Computed values

r²SCAN+rVV10 predicts that LuBiTe$_{3}$ [R3m] has a bulk modulus of 31 GPa.
r2SCAN predicts that LiRuF$_{6}$ [R$\bar{3}$] has a bulk modulus of 19 GPa.
r2SCAN predicts that CuAu$_{6}$Zn$_{2}$ [P4$_{2}$/mnm] has a bulk modulus of 146 GPa.
r2SCAN predicts that Ca3In2O6 [Pbam] has a bulk modulus of 128 GPa.
r²SCAN+rVV10 predicts that ordered Ga$_{0.5}$Al$_{0.5}$Sb [P$\bar{4}$m2] has a bulk modulus of 57 GPa.
r2SCAN gives Ti$_{2}$TcIn [P4/mmm] a bulk modulus of 147 GPa.
r²SCAN+U+rVV10 predicts that LiMo$_{2}$O$_{4}$ [Imma] has a bulk modulus of 92 GPa.
r²SCAN+rVV10 gives Ta$_{6}$Nb$_{5}$ [C2/m] a bulk modulus of 193 GPa.
r2SCAN predicts that Y$_{3}$MgO [Pm$\bar{3}$m] has a bulk modulus of 74 GPa.
r2SCAN predicts that Sr$_{2}$TbRuO$_{6}$ [P2$_{1}$/c] has a bulk modulus of 150 GPa.
r2SCAN predicts that Y$_{3}$Te$_{4}$ [Pbam] has a bulk modulus of 39 GPa.
r2SCAN gives BaZnMoF$_{7}$ [P2$_{1}$/c] a bulk modulus of 59 GPa.